Computed values

compound; space group; case; method; remark; result
m-ZrO2; -; vacancy–calcium complex (V(O)–Ca(Zr)), charge 0, on the O site with 3 Zr at 2.05 to 2.16 Å, atom: Zr with 6 O at 2.03 to 2.16 Å, 2.3 Å from the defect; HSE06 ΔSCF on r2SCAN geometries; such values missed their lab check, which had only other elements; core-level Zr 3d binding-energy shift (relative to the perfect crystal) 0.24 eV
monoclinic HfO2; P21/c; zirconium–barium complex (Zr(Hf)–Ba(Hf)), charge -2, atom: Zr with 7 O at 1.93 to 2.28 Å, part of the defect; PBEsol ΔSCF on r2SCAN geometries; such values missed their lab check, which had only other elements; core-level Zr 3d binding-energy shift (relative to Zr on Hf's site at charge 0) -0.62 eV
amorphous Al2O3 capped with amorphous ZrO2; -; "Zr atom (bonded to 4 O at 1.94 to 2.01 Å; 2.4 Å from the defect's centre; 1.1 Å into the amorphous ZrO2 from the interface) at an O vacancy (charge +2; 1.1 Å into the amorphous Al2O3 from the interface) in a stack"; r2SCAN ΔSCF on HSE06 geometries; "atoms' shifts narrowly missed their lab check; one small model of the interface"; core-level Zr 3d binding-energy shift (relative to the mean line inside the amorphous ZrO2 without the defect) 0.46 eV
monoclinic Ga2O3; -; zirconium–zinc complex (Zr(Ga)–Zn(Ga)), charge 0, on the Ga site with 6 O at 1.94 to 2.07 Å, atom: Zr with 6 O at 1.97 to 2.23 Å, part of the defect; r2SCAN ΔSCF; such values missed their lab check, which had only other elements; "core-level Zr 3d binding-energy shift (relative to Zr on Ga's site at charge +1) -0.57 eV; initial-state part of the Zr 3d shift (relative to Zr on Ga's site at charge +1) -0.57 eV; final-state (screening) part of the Zr 3d shift (relative to Zr on Ga's site at charge +1) 0.00 eV"